Simulation summary

r2SCAN+rVV10 predicts that Ni2PdSn4 (C2/m) has a density of states within about 0.4 eV of the Fermi energy of 0.334 states/eV per atom.
LDA gives the point defect V(Si) (q = 0) in a sheet of Ti2SiAsTe2 (24-atom cell) a density of states within about 0.4 eV of the Fermi energy of 0.510 states/eV per atom.
rVV10 predicts that the point defect Be(Se) in β-InSe (P6_3/mmc) (1 in 16) (remark: doubtful) has a total spin moment ms of the cell of 0.218 μB and a largest local spin magnetic moment μ_spin of 0.052 μB.
SevenNet-l3i5 (machine-learned potential) predicts that a (11-20)-oriented BiGaTeO6 surface (P312) (10.4 Å film) has a specific surface energy of 0.9 J m-2.
r2SCAN gives the point defect Cd(Nb) in WC-type NbN (P-6m2) (1 in 18) a substitutional energy of 5.3 eV.
PBEsol gives La4N2O3 (C2/m) a computed largest energy gap near the Fermi level of 1.542 eV and a computed gap between the highest occupied and lowest unoccupied levels of 1.542 eV.
HSE06 gives InGa4AsSb4 (Cm) a computed smallest direct gap of 0.442 eV.
PET-OMat-S (machine-learned potential) predicts that a neutral Y-on-Mg antisite in Mg3Y (Pm-3m) (32-atom cell, Y-rich) has a formation enthalpy of 0.2 eV.
r2SCAN predicts that the point defect Hf(Nb) in ordered Ta0.5Nb0.5 (Fd-3m) (1 in 16) has a lattice constant a of 6.623 Å, an avg. dopant–NN distance (8 neighbors) of 2.922 Å and a relative change in mean atomic volume of 0.559 %.
PBEsol predicts that the (100) surface of SrCuIn3 (I4mm) (6.7 Å film) has a density of states within about 0.2 eV of the Fermi energy of 0.593 states/eV per atom.
HSE06 predicts that BaCuSF (P4/nmm) has a ΔHf of -2.2 eV/atom.
AM05 predicts that Sr8Mg (I4/mmm) has a density of states within about 0.4 eV of the Fermi energy of 1.064 states/eV per atom.
MS1 predicts that W substituting for Ti (site 3 of 3) in HfNbTi3C5 (R3m) (1 in 12) has a density of states within about 0.4 eV of the Fermi energy of 0.230 states/eV per atom.
PBEsol predicts that a neutral Pt vacancy (site 3 of 4) in Mg2RuPt9 (P4/mmm) (24-atom cell) has a density of states within about 0.4 eV of the Fermi energy of 0.963 states/eV per atom.
MS1 gives Pb4STeSe2 (P4/mmm) a computed energy gap of 0.3 eV.
r2SCAN-L gives the (11-20) surface of BaGeAs (P-6m2) (18.3 Å film) a work function Φ of 3.1 eV.
r2SCAN predicts that Sc8SnBi3 (I4mm) has a density of states within about 0.4 eV of the Fermi energy of 0.798 states/eV per atom and a ΔH_mix relative to Sc2Sn (P4/nmm) and Sc2Bi (P4/nmm) of -7.484 meV atom⁻¹.
PBEsol predicts that the point defect Ga(Mg) in BaMgCu2 (R-3m) (1 in 8) has a density of states within about 0.4 eV of the Fermi energy of 0.535 states/eV per atom.
MS-B86bl gives the point defect Hf(Nb) in TiTa6Nb2 (P-3m1) (1 in 8) (remark: doubtful: it includes the strain energy of another functional's geometry) a substitutional energy of 0.4 eV.
PBEsol gives the (11-20) surface of Ba2Ga3Si (P-6m2) (6.5 Å film) a specific surface energy of 0.8 J m-2.
HSE06 gives the point defect Si(C) in TiNb2C2 (C2/c) (1 in 12) (remark: doubtful: it includes the strain energy of another functional's geometry) a substitutional energy of 3.5 eV.
MS1 predicts that L12 Ni3Fe (Pm-3m) has a density of states within about 0.4 eV of the Fermi energy of 0.650 states/eV per atom, a spin polarization near the Fermi level of -61.65 % and a largest local spin magnetic moment μ_spin of 3.088 μB. When Ni3Fe (Pm-3m) is measured, the ordered moment is 2.97 μB (Cu3Au type, for Fe, ordered, neutron diffraction).
r2SCAN predicts that SrMgHfPt2 (I-4m2) has a lattice constant a of 4.375 Å, a c of 11.74 Å, a density of 10.06 g/cm3, a mean NN distance of 2.828 Å and a smallest interatomic separation of 2.688 Å.
PBEsol gives SnNi2Se2S (C2/m) a bulk modulus B0 of 70 GPa.